Calculated properties

rutile-type calcium bromide was studied in rSCAN, where its hole effective mass (harmonic mean over directions) equals 1.595 m0.

A free-standing 2D crystal of MoSSe (both in-plane lattice constants changed by +3%) was studied in PBEsol, where its calculated E_gap equals 1.1 eV.